## AlN, beryllium substitutional on aluminum adjacent to a sulfur substitutional on nitrogen, charge +1, spin 1/2, about Cs symmetry, nucleus: Al with 4 N at 1.87 to 1.90 Å, 1.9 Å from the atom with the most spin, mean of 2 alike
HSE06 hybrid DFT results
remark: the isotropic part lacks core polarization
isotropic ²⁷Al hyperfine coupling a: -27.1 MHz
axial ²⁷Al hyperfine coupling b (A∥ = a + 2b): 1.22 MHz